DFT results

HSE06-D3(BJ)//r²SCAN+rVV10 run on (2×1)-reconstructed Si(100) carrying one H on every dimer atom, etch step (*Si)SiI3 + I(g) → *Si• + SiI4(g) (I• breaking the last Si-Si back bond; once the site has reacted with 2 HI), 1.18 nm² supercell (remark: not checked against measurements; other bonds change too; without the halogen atom's spin-orbit coupling) finished: E_ads of the reactant prior to reaction (more negative = stronger binding) = -0.63 eV, reaction energy from the separated reactants to the separated products = -0.52 eV
HSE06-D3(BJ)//r²SCAN+rVV10 with a CCSD(T) cluster correction run on α-quartz SiO2(0001) with 9.7 geminal silanols per nm², etch step (*O)2Si(OH)2 + H3PO4(g) → (*O)Si(OH)2(OPO(OH)2) + *OH (H3PO4 breaking the Si-O back bond), 1.44 nm² cell (remark: not checked against measurements) finished: E_ads = E(surface + reactant) − E(surface) − E(reactant) = -1.00 eV, reaction energy from separated reactants to product = 0.11 eV
ωB97M-V//r²SCAN+rVV10 run on clean m-HfO2(001), etch step *Hf + *OH + HF(g) → *Hf-F + H2O(g) (HF turning OH into H2O; once the site has reacted with 1 HF), 1.06 nm² supercell (remark: not checked against measurements; the surface is metastable, as it has a lower form) finished: E_ads of the reactant prior to reaction (more negative = stronger binding) = -0.79 eV, reaction energy from the separated reactants to the separated products = 1.08 eV, overall reaction energy at the most favorable site found, separated reactants to separated products = -0.07 eV, reaction energy from the separated reactants to the adsorbed products, before desorption = -0.82 eV
rev-vdW-DF2//r²SCAN+rVV10 run on β-Si3N4(0001) surface with 6.0 NH2 groups and 6.0 NH groups per nm², etch step (*N)2(*NH)SiF + H2O(g) → (*N)2SiF(OH)···*NH2 (H2O adding across the Si-N back bond (to *NH); biaxially strained by +4%), cell area 1.62 nm² (remark: not checked against measurements) finished: E_ads = E(surface + reactant) − E(surface) − E(reactant) = -0.40 eV, reaction energy from separated reactants to product = 0.47 eV
RPBE//r²SCAN+rVV10 run on Si0.5Ge0.5(100), with OH on each dimer's Si and H on its Ge, on alternate sides of the row, etch step (*Ge)(*GeH)(*Si)Si(OH) + HF(g) → (*Ge)(*Si)SiF(OH) + *GeH2 (HF breaking the Si-Ge dimer bond), at the Si that starts bonded to O at 1.66, Si at 2.36, Ge at 2.40 and Ge at 2.46 Å, whose 2.46 Å bond breaks, 1.22 nm² cell (remark: not checked against measurements; one random arrangement of the alloy) finished: E_ads = E(surface + reactant) − E(surface) − E(reactant) = -0.35 eV, reaction energy from separated reactants to product = -0.88 eV
rev-vdW-DF2//r²SCAN+rVV10 run on Ge(001)-(2×1)-H surface, reaction SiH2Cl2(g) + H* → SiHCl2* + H2(g) (exchange with a surface group; the two bonds swap partners) at a surface Ge atom, 2.56 nm² supercell (remark: not checked against measurements) finished: adsorption energy before reaction, E(adsorbed) − E(separated) = -0.24 eV, reaction energy from separated reactants to separated products = -0.46 eV, reaction energy from separated reactants to adsorbed products, before desorption = -0.51 eV, energy required to desorb the gaseous product = 0.05 eV
rev-vdW-DF2//r²SCAN+rVV10 run on 4H-SiC (0001) surface with the remaining sites H-covered, reaction H(g) + F* → HF(g) (abstraction by a radical) at a surface Si atom, neighbouring Si atom carrying H, lateral cell area 0.98 nm² (remark: not checked against measurements) finished: adsorption energy before reaction, E(adsorbed) − E(separated) = -0.06 eV, reaction energy from separated reactants to separated products = 0.44 eV, reaction energy from separated reactants to adsorbed products, before desorption = 0.32 eV, energy required to desorb the gaseous product = 0.11 eV
rev-vdW-DF2//r²SCAN+rVV10 run on H-precovered Si0.75Ge0.25(001)-(2×1), reaction site excepted, under −1.0% epitaxial strain to match Si, reaction SiH2Cl2(g) → SiH2Cl* + Cl* (dissociative adsorption) at the two atoms of one dimer (bare Ge and bare Ge), 2.36 nm² supercell (remark: not checked against measurements; one random arrangement of the alloy) finished: adsorption energy before reaction, E(adsorbed) − E(separated) = -0.39 eV, reaction energy relative to the separated reactants = -1.38 eV